formula  system  theory  remark  result
O-vacancy–S complex near the interface of SiO₂ on the basal polar faces of 4H-SiC  in a-SiO₂ 0.9 Å from interface 1, the Si-face 4H-SiC(0001)/a-SiO₂ interface  DFT-HSE06  one site in one model  net spin moment (charge state 0) 0.00 μB; length of the S atom's shortest bond, to Si (charge state 0) 2.041 Å; intrinsic atomic orbital (IAO) charge of the S atom (charge state 0) -0.42 e
N on O's site near the interface of amorphous HfO2 on amorphous SiO2  0.7 Å into the amorphous HfO2 from interface 1, at a site bonded to 1 Hf + 1 Si  DFT-HSE06  one site in one model  net spin moment (charge state -1) 0.00 μB; length of the N atom's shortest bond, to Si (charge state -1) 1.671 Å; intrinsic atomic orbital (IAO) charge of the N atom (charge state -1) -1.06 e
regular Si atom (as a self-trapping site) near the interface of nitrided SiO2 on Si(001)  mixed N/O coordination (2 N, 2 O), 1.3 Å inside a-SiO₂ from interface 1  DFT-HSE06  one site in one model  net spin moment (charge state 0) 0.00 μB
As dangling bond (backed by one As, one Ga and one In) with O in place of the As near the interface of Al₂O₃ on As-terminated In₀.₅Ga₀.₅As(001)  bottom As-terminated (001) In₀.₅Ga₀.₅As/Al₂O₃ interface #2, site 1.3 Å into In₀.₅Ga₀.₅As  DFT-HSE06  one site in one model; the defect moves or rebonds away from this site  net spin moment (charge state +2) 0.00 μB; length of the O atom's shortest bond, to As (charge state +2) 1.912 Å; intrinsic atomic orbital (IAO) charge of the O atom (charge state +2) -0.72 e
near-interface N vacancy in Al₂SiO₅/GaN(0001)  GaN (0001̄) N-face against Al₂SiO₅, interface 2, 6.1 Å into GaN, site bonded to 4 Ga  DFT-HSE06  one site in one model  net spin moment (charge state -1) 0.00 μB; shortest distance across the vacancy, Ga-Ga (charge state -1) 2.65 Å
an As vacancy with added F near the interface of Al2O3 on Ga-terminated GaAs(001)  1.7 Å into the GaAs from interface 1, the upper cation-terminated (001) face of GaAs against Al2O3  DFT-HSE06  one site in one model  net spin moment (charge state +1) 1 μB; length of the F atom's shortest bond, to Ga (charge state +1) 1.949 Å; intrinsic atomic orbital (IAO) charge of the F atom (charge state +1) -0.49 e; largest Hirshfeld spin of one atom, on Ga (charge state +1) 0.50 μB
defect complex V_In + 2 H near the heterointerface of an amorphous HfO₂ film on amorphous In₂O₃  3.0 angstroms inside the In₂O₃ (amorphous) from interface 1  DFT-HSE06  one site in one model  net spin moment (charge state +5) 0.00 μB
O vacancy whose neighbors include 2 N in place of 2 O, near the interface of a-SiO₂ on a-InGaZnO₄  0.3 angstroms inside the SiO₂ (amorphous) from interface 1  DFT-HSE06  one site in one model; involves a charge at which two N have bonded as N2 or its anion  net spin moment (charge state +5) 1 μB; largest Hirshfeld spin of one atom, on N (charge state +5) 0.43 μB